DFT results

Calculations on a bilayer of α-In2Se3-type Al2Se3 (fourfold side up) on α-In2Se3-type Al2Se3 (fourfold side down) with its upper layer shifted 7/12 of the cell's long diagonal from AbBcA AbCcA stacking (sites lettered from the bottom, anions in capitals, AbBcA BcAaB is at 1/3) with r²SCAN+rVV10 (remark: not checked against measurements) yield an energy relative to AbBcA BcAaB stacking of 12.51 meV per unit cell and an interlayer spacing between the facing atomic planes of 3.431 Å.